First-principles data

compound & symmetry & case & method & result \\
\hline
Zr$_{2}$Ge$_{2}$PCl & P4mm, no. 99 & neutral chlorine-on-germanium antisite defect ($\mathrm{Cl_{Ge}}$), periodic cell with 24 atoms & GGA-PBE & electronic DOS in a window of about ±0.4 eV centered on the Fermi energy 0.367 states/eV per atom \\
KCsH$_{2}$F$_{4}$ & I422, no. 97 & - & DFT-LDA & conduction-band effective mass 0.51 m0 \\